DFT results

We ran rVV10 on C20H10I8O4 [P-1] and found that its computed electronic band gap is 1.8 eV.

When rocksalt vanadium nitride [Fm-3m] is calculated with HSE06, the computed electronic band gap is 0.0 eV. As measured, it has a band gap of 0 eV (NaCl type, a metal, no gap).

When Rb2K2AuBr2Cl [P2/m] ((001) biaxial strain, ε_∥ = +3.6%, ε_⊥ = 0) is calculated with revPBE0, the computed electronic band gap is 4.6 eV.

We ran HSE06 on In2AlP2As [I4/mmm] and found that its computed electronic band gap is 0.0 eV.

When In4Pd6SnPb [C2/m] ((100) biaxial strain, ε_∥ = +1%, ε_⊥ = 0) is calculated with PBEsol, the computed electronic band gap is 0.0 eV.

When TiFeGa [I4mm] (using the VFeGa cell parameters) is calculated with HSE06, the computed electronic band gap is 0.0 eV.

We ran CAM-B3LYP on KPH [P1] (+3% uniaxial strain along [100], other dimensions held) and found that its computed electronic band gap is 5.6 eV.

We ran PBEsol on Zr3N [P6322] and found that its computed electronic band gap is 0.0 eV.

When Sr2SiCN4 [C2/m] (-1.6% biaxial strain in the (001) plane) is calculated with HSE06@PBE, the computed electronic band gap is 2.5 eV.

We ran BEEF-vdW on Cr5Cu [P4/mmm] and found that its computed electronic band gap is 0.0 eV.

We ran MS1 on Y2Pt2Co [Immm] (at 15 GPa) and found that its computed electronic band gap is 0.0 eV.

We ran r²SCAN on Au6Al [R-3] (under 5 GPa pressure) and found that its computed electronic band gap is 0.0 eV.

We ran HSE06@PBE on α-B2O3 [P3121] (-1.5% uniaxial strain along [0001]) and found that its computed electronic band gap is 8.6 eV. When unstrained B2O3 (α, hexagonal, P3121) is measured, the band gap is 9.0 eV.

When Ga2GeTe4 [I-4m2] (using the Sc2GeTe4 cell parameters) is calculated with rSCAN, the computed electronic band gap is 0.0 eV.

When LaFeC2 [Cc] is calculated with r²SCAN, the computed electronic band gap is 0.0 eV.

When PtNi3 [I4/mmm] (spins ferromagnetic) is calculated with PBEsol, the computed electronic band gap is 0.0 eV.